Calculated properties

| formula | symmetry | method | remark | result |
|---|---|---|---|---|
| Ti$_2$IrAg | P4/mmm | HSE06 | - | density of states within about 0.2 eV of the Fermi level 0.499 states/eV per atom; mean Fermi velocity 2.985 10⁵ m/s; shear modulus (Hill average) 68.28 GPa; Young's modulus (Hill average) 182.7 GPa; elastic constant C11 344.1 GPa; elastic constant C12 81.09 GPa |
| Ca$_3$Li$_2$Zn$_2$P$_4$ | P$\bar{3}$m1 | HISS | doubtful | mean electron effective mass 0.22 electron masses |
| GeO$_2$ | P$\bar{3}$m1 | HSE06+D3(BJ) | - | lowest optical phonon at the zone centre (negative if imaginary) 444.6 cm⁻¹ |
| ScPdPtZn | F$\bar{4}$3m | PBEsol+DMFT | - | theoretical band gap 0.00 eV |